BaAuGa₂Sn (space group Imm2) by r2SCAN => imaginary part of the interband dielectric function at 0.5 eV 89, imaginary part of the interband dielectric function at 0.75 eV 46, imaginary part of the interband dielectric function at 1 eV 35, imaginary part of the interband dielectric function at 1.25 eV 22, imaginary part of the interband dielectric function at 1.5 eV 22, imaginary part of the interband dielectric function at 2 eV 17
MgHfGa6 (space group P4/mmm) by r2SCAN => imaginary part of the interband dielectric function at 0.5 eV 122, imaginary part of the interband dielectric function at 0.75 eV 93, imaginary part of the interband dielectric function at 1 eV 78, imaginary part of the interband dielectric function at 1.25 eV 63, imaginary part of the interband dielectric function at 1.5 eV 50, imaginary part of the interband dielectric function at 2 eV 32